DFT results

Calculations on tetragonal MnBaGe in P4/nmm, #129 with DFT-LDA yield a net magnetization of 0.0 Bohr magnetons per atom.
With DFT (PBE), we obtain for Mn4NiZn5 in Cmmm a net magnetization of 1.1 Bohr magnetons per atom.
Calculations on rhombohedral CoPd in R-3m, #166 with AM05 (remark: not the ground state) yield a net magnetization of 0.0 Bohr magnetons per atom. Experiment gives CoPd (Fm-3m) a saturation moment per atom of 1.16 μB (extrapolated to 0 K and infinite field, magnetic induction).
Calculations on CrPI in P-6m2 with r2SCAN+rVV10 yield a net magnetization of 1.0 Bohr magnetons per atom.